{"compound": "Co3AgCu2", "space_group": "P3m1", "system": "(11-20) surface, 7.7 Å film", "method": "PET-OMat-S (machine-learned potential)", "surface formation energy [J/m^2]": 1.52}